DFT-HSE06 gives Ga_As near the interface of Al2O3 on GaAs(001) with As termination (9.4 Å into the GaAs from interface 2, the lower As-terminated (001) face of GaAs against Al2O3, at a site bonded to 4 Ga) (remark: one site in one model; one charge is only metastable; not converged with the cell's size; this method missed its lab check) a Franck–Condon (vertical) charge transition level, +2 → +1, above the GaAs valence band edge of 0.01 eV, a Franck-Condon relaxation energy in charge state +1 after the vertical transition from +2 of 0.25 eV and a total mass-weighted displacement, +2/+1 of 3.2 amu^½ Å.